With HSE06, we obtain for La on Hf's site next to Ta on Hf's site in monoclinic HfO2 (P21/c) (charge -1, spin 1/2, about C1 symmetry, nucleus: O with 1 Ta at 2.04 Å and 2 Hf at 2.08 to 2.13 Å, 2.04 Å from the atom with the most spin) an isotropic ¹⁷O hyperfine coupling a of 3.83 MHz, an axial ¹⁷O hyperfine coupling b (A∥ = a + 2b) of -3.45 MHz, a net spin on the atom (in its Voronoi cell) of 0.035 electrons, a net s spin on the atom (in its PAW sphere) of -0.001 electrons and a net p spin on the atom (in its PAW sphere) of 0.003 electrons.